Computed values

Q: What does HSE06 with spin–orbit coupling give for holes in CuGaSiSe4 (I-4)?
A: The highest power factor over relaxation time (300 K) is 29 ×10¹⁰ W/(m K² s), the highest power factor over relaxation time (600 K) is 56 ×10¹⁰ W/(m K² s) and the highest power factor over relaxation time (900 K) is 65 ×10¹⁰ W/(m K² s).

Q: What does r2SCAN with spin–orbit coupling give for p-type transport in orthorhombic Cs₄Mg₃H₁₀ (Cmce)?
A: The highest power factor over relaxation time (900 K) is 25 ×10¹⁰ W/(m K² s).

Q: What does r2SCAN+rVV10 shifted to the HSE06 gap give for trigonal Y₂SiCl₂ (P-3m1)?
A: The refractive index at 589 nm is 1.89.

Task: estimate the DFT-r2SCAN result for monoclinic Sr₈Zn₂Ga (C2/m).
Answer: field gradient Vzz (Zn) -2.08 ×10²¹ V/m², field gradient's asymmetry (Zn) 0.83, quadrupole coupling size (Zn) 6.14 MHz, highest NQR line (Zn) 1.67 MHz, field gradient Vzz (Ga) 3.15 ×10²¹ V/m² and field gradient's asymmetry (Ga) 0.59

Q: What does DFT-HSE06 give for cubic gallium arsenide (111)B on cubic aluminum phosphide (111)A, coincidence cell 3 (remark: not checked against measurements)?
A: The conduction offset (film less substrate) is 0.19 eV.

Task: estimate the r2SCAN with spin–orbit coupling result for holes in BiTeSe3 (P21/m) (remark: The undoped crystal's own electrons and holes change the coefficient by 10 μV/K or more up to 10²¹ per cm³ at 300 K, up to 10²¹ at 600 K and up to 10²¹ at 900 K, and the second set's often at heavier doping and lower temperature too. Those values, of which some even have their sign reversed, hang on the overlap, and on giving electrons and holes the same relaxation time. r2SCAN can close a real gap. HSE06 gives these bands no gap).
Answer: Seebeck coefficient at 600 K (doping 1e+18 per cm³) 0 μV/K, Seebeck coefficient at 600 K (doping 1e+19 per cm³) 0 μV/K and Seebeck coefficient at 600 K (doping 1e+20 per cm³) 0 μV/K

Task: estimate the DFT-r2SCAN result for hexagonal Sc₂(HPO₃)₃ (P6₃/m) (at 300 K).
Answer: median lifetime (heat carriers along the best direction) 7.6 ps

Q: What does DD-RSH-CAM give for antimony on the aluminum site (SbAl) in cubic ordered Ga₀.₈₇₅Al₀.₁₂₅Sb (F-43m) (remark: further charges may be stable)?
A: The zero phonon line (electron capture at charge +2) is 0.59 eV.

Q: What does r2SCAN shifted to the HSE06 gap give for monoclinic Ac₅Ru₂O₁₂ (C2/m)?
A: The direct absorption at 589 nm is 1.7 per μm.

Q: What does r2SCAN with spin–orbit coupling give for tetragonal Hf₂FePd₉ (P4/mmm)?
A: The orbital moments (spins along b, Fe) is 0.071 μB.

Task: estimate the r2SCAN+U result for triclinic SnV₃O₈ (P1).
Answer: computed least direct gap 1.03 eV and computed band gap with spin-orbit coupling 0.96 eV

Q: What does DFT-r2SCAN give for the 193Ir Mössbauer spectrum of BaIr2GeP (I4mm)?
A: The quadrupole splitting (Ir) is 1.88 mm/s, the field gradient Vzz (Ir) is 11.9 ×10²¹ V/m² and the field gradient's asymmetry (Ir) is 0.41.